## Ba3Mg2As4 (space group C2/m), (010) surface, 6.8 Å film
r²SCAN results
remark: doubtful: the gap is so narrow that the bands may be crossed or inverted
calculated E_gap: 0.09 eV

## YRh2Ga2 (space group P4/nmm)
BLYP results
calculated E_gap: 0.00 eV

## SnZnGe2O6 (space group C2/c), (001)-oriented surface, t_film = 10.6 Å
HSE06 results
calculated E_gap: 3.50 eV

## IrPtSi (space group F-43m)
HSE06 results
calculated E_gap: 0.00 eV